- GaY₂Te (R3̄m), (101̄0) facet, 9.3 Å film: PET-OMAD-S (machine-learned potential) surface energy 0.90 J/m2
- Al₁₂FeMn (Amm2), neutral Hᵢ center, 28-atom cell: rev-vdW-DF2 density of states within about 0.4 eV of the Fermi level 0.310 states/eV per atom
- MgSc3Fe2 (P4/mmm), (101) surface, 11.9 Å film: r²SCAN density of states within about 0.2 eV of the Fermi level 0.794 states/eV per atom, spin polarisation near the Fermi level -7.04 %, largest spin moment on one atom 2.889 μB
- CuPd₂Mg (P4/mmm): r²SCAN lattice constant a 4.244 Å, lattice constant c 3.153 Å
- AlCuNiNb (F4̄3m), (110) facet, 10.6 Å film: r²SCAN mean distance to the nearest neighbour 2.491 Å, distance between the film's outermost nuclei 9.291 Å, shortest distance between two atoms 2.390 Å
- NiBiSe (P213), (001) surface, 6.1 Å film: r²SCAN+rVV10 electron affinity 4.47 eV
- ZrTeS₄, Nb_Te center in a sheet, 1 in 6: GGA-PBEsol calculated widest gap near the Fermi level 0.964 eV, calculated gap between filled and empty levels 0.000 eV
- 2H-silicon carbide (P6₃mc), Be_Si center, 1 in 24: LDA calculated widest gap near the Fermi level 2.063 eV, calculated gap between filled and empty levels 0.000 eV; vs observed: undoped SiC (2H, P63mc): band gap 3.33 eV (indirect, exciton gap)
- Al₈C₂S₅O₃ (P1): r²SCAN mean electron mass 0.34 m_e
- Al₄Ga₃InAs₈ (Pm), neutral V_As center (site 6 of 8), 64-atom cell, from the pure elements: GGA-PBEsol (remark: doubtful) defect formation energy 3.83 eV
- ZnMo₂Ti₃ (P4/mmm), (101) facet, 12.0 Å film: PET-OMat-S (machine-learned potential) surface energy 2.09 J/m2
- Sr₈BaAs₆ (R3̄): PBEsol+D3(BJ) (remark: doubtful: it includes the strain energy of another functional's geometry) energy of formation -1.23 eV/atom